Calculated properties

When Zr3N2 (R-3m) (at 3 GPa) is calculated with r²SCAN, the mean atomic volume is 14.3 Å^3/atom.
We ran DFT-LDA on trigonal Hg2Cd4SeTe5 (#156) (remark: doubtful: the gap is so narrow that the bands may be crossed or inverted) and found that its calculated minimum direct band gap is 0.058 eV.